First-principles data

We ran r2SCAN with HSE06 band edges on Zn_In in Rh2O3(II)-type indium oxide and found that its unpaired-electron count n_unp at a net charge of +2 is 1, its unpaired-electron count n_unp at a net charge of +1 is 0.00, its unpaired-electron count n_unp at a net charge of 0 is 1 and its unpaired-electron count n_unp at a net charge of -1 is 0.00. When v_Ge in Na8GeAs4 [Fd-3m] is calculated with r2SCAN with HSE06 band edges (remark: further charges may be stable), the unpaired-electron count n_unp at a net charge of +2 is 0.00 and the unpaired-electron count n_unp at a net charge of +1 is 1.